Simulation summary

Calculations on Na4Mn11O24 (C2/m) with r²SCAN+U yield a modulus of rigidity (G) of 35 GPa and a Young's modulus (Y) of 89 GPa.